CuIrRh4 [C2/m] by r2SCAN => Rh 4d PDOS at EF (states/eV/Rh atom) 1.32, Ir 5d PDOS at EF (states/eV/Ir atom) 1.14, Cu 3d PDOS at EF (states/eV/Cu atom) 0.40